DFT results

At the r2SCAN level, Yb3Ge8 [P-1] shows a ratio of absorption cross-section to particle volume for a small sphere suspended in water at wavelengths of 400 to 700 nm of 9.7 μm²/μm³ and a ratio of absorption cross-section to particle volume for a small sphere suspended in water at wavelengths of 700 to 1350 nm of 4.7 μm²/μm³. At the r2SCAN level, Hf2ZrN [Cmmm] shows an absorptive part ε2 of the interband dielectric function averaged from 800 to 2500 nm of 25.